DFT results

Q: What does r²SCAN give for Tc8N [P-3m1]?
A: The average Bader charge of Tc is 0.17 e and the average Bader charge of N is -1.33 e.

Q: What does r²SCAN+rVV10 give for NaC10NF14 [P-1]?
A: The average Bader charge of Na is 0.90 e, the average Bader charge of C is 0.97 e, the average Bader charge of N is -1.23 e and the average Bader charge of F is -0.67 e.

Q: What does r²SCAN give for VCrPd [P4/nmm]?
A: The average Bader charge of V is 0.80 e, the average Bader charge of Cr is -0.12 e and the average Bader charge of Pd is -0.68 e.

Q: What does r²SCAN+U give for BaLaFeO4 [Pnma]?
A: The average Bader charge of Ba is 1.56 e, the average Bader charge of La is 2.12 e, the average Bader charge of Fe is 1.76 e and the average Bader charge of O is -1.36 e.

Task: estimate the r²SCAN result for Ti10VBi5 [I422].
Answer: average Bader charge of Ti 0.85 e, average Bader charge of V -0.65 e and average Bader charge of Bi -1.58 e

Q: What does r²SCAN+rVV10 give for AsSe6IF6 [P2/c]?
A: The average Bader charge of As is 3.26 e, the average Bader charge of Se is 0.14 e, the average Bader charge of I is 0.17 e and the average Bader charge of F is -0.71 e.

Q: What does r²SCAN give for Co2IrSi [F-43m]?
A: The average Bader charge of Co is 0.26 e, the average Bader charge of Ir is -1.41 e and the average Bader charge of Si is 0.88 e.

Task: estimate the r²SCAN result for Pd3In2Se2 [R-3m].
Answer: average Bader charge of Pd -0.22 e, average Bader charge of In 0.77 e and average Bader charge of Se -0.45 e

Q: What does r²SCAN+rVV10 give for Ba7AuBi2O2 [I4/mmm]?
A: The average Bader charge of Ba is 1.25 e, the average Bader charge of Au is -2.07 e, the average Bader charge of Bi is -1.85 e and the average Bader charge of O is -1.49 e.

Q: What does r²SCAN give for In14BiSb [Amm2]?
A: The average Bader charge of In is 0.04 e, the average Bader charge of Bi is -0.15 e and the average Bader charge of Sb is -0.42 e.

Task: estimate the r²SCAN+rVV10 result for RbY2CuTe4 [Cmcm].
Answer: average Bader charge of Rb 0.78 e, average Bader charge of Y 1.86 e, average Bader charge of Cu 0.19 e and average Bader charge of Te -1.17 e

Q: What does r²SCAN give for Mg3Pd4Ga [I4/mmm]?
A: The average Bader charge of Mg is 1.59 e, the average Bader charge of Pd is -1.29 e and the average Bader charge of Ga is 0.37 e.

Q: What does r²SCAN give for La2Ni2GeSi [P4mm]?
A: The average Bader charge of La is 1.28 e, the average Bader charge of Ni is -0.48 e, the average Bader charge of Ge is -0.91 e and the average Bader charge of Si is -0.71 e.

Task: estimate the r²SCAN result for CaLaPt10Sb2 [R-3].
Answer: average Bader charge of Ca 1.48 e, average Bader charge of La 1.72 e, average Bader charge of Pt -0.49 e and average Bader charge of Sb 0.85 e

Q: What does r²SCAN+rVV10 give for BaAgAmS3 [C2/m]?
A: The average Bader charge of Ag is 0.39 e, the average Bader charge of Ba is 1.46 e, the average Bader charge of Am is 1.72 e and the average Bader charge of S is -1.19 e.

Task: estimate the r²SCAN+rVV10 result for Ba6TeSe4 [Cmcm].
Answer: average Bader charge of Ba 1.29 e, average Bader charge of Te -1.50 e and average Bader charge of Se -1.50 e

Q: What does r²SCAN+U give for MnTaO3F [P-1]?
A: The average Bader charge of Mn is 1.61 e, the average Bader charge of Ta is 2.98 e, the average Bader charge of O is -1.26 e and the average Bader charge of F is -0.81 e.

Q: What does r²SCAN+rVV10 give for Cs4Rb3TlI8 [R-3m]?
A: The average Bader charge of Cs is 0.81 e, the average Bader charge of Rb is 0.82 e, the average Bader charge of Tl is 0.62 e and the average Bader charge of I is -0.79 e.

Q: What does r²SCAN give for CrNi5Ir6 [C2/m]?
A: The average Bader charge of Cr is 1.08 e, the average Bader charge of Ni is 0.28 e and the average Bader charge of Ir is -0.41 e.

Q: What does r²SCAN+rVV10 give for NaBaIF2 [P4mm]?
A: The average Bader charge of Na is 0.90 e, the average Bader charge of Ba is 1.62 e, the average Bader charge of I is -0.78 e and the average Bader charge of F is -0.86 e.

Q: What does r²SCAN+U+rVV10 give for Cd5Mn3Cl16 [Cm]?
A: The average Bader charge of Cd is 1.22 e, the average Bader charge of Mn is 1.46 e and the average Bader charge of Cl is -0.66 e.

Task: estimate the r²SCAN result for CuNiCoSe4 [Imma].
Answer: average Bader charge of Cu 0.45 e, average Bader charge of Ni 0.53 e, average Bader charge of Co 0.60 e and average Bader charge of Se -0.40 e

Task: estimate the r²SCAN result for TmRh3B [Pm-3m].
Answer: average Bader charge of Tm 1.69 e, average Bader charge of Rh -0.55 e and average Bader charge of B -0.04 e

Task: estimate the r²SCAN result for Ti2W5 [R-3m].
Answer: average Bader charge of Ti 1.23 e and average Bader charge of W -0.49 e